Calculated properties

## α-Al2O3, interstitial nitrogen atom
DD-RSH-CAM results
remark: the guest may have taken a host atom's site
distance from the N atom to its nearest neighbour, Al (charge -3): 1.85 Å

## In3AlAs4 (No. 215), interstitial nitrogen atom, chemically ordered alloy
DD-RSH-CAM results
distance from the N atom to its nearest neighbour, Al (charge +1): 1.78 Å
distance from the N atom to its nearest neighbour, As (charge 0): 1.78 Å
distance from the N atom to its nearest neighbour, Al (charge -1): 1.77 Å

## zinc-blende AlP (F-43m), N on P's site
DD-RSH-CAM results
distance from the N atom to its nearest neighbour, Al (charge 0): 2.03 Å
displacement of the N atom from the lattice site (charge 0): 0.00 Å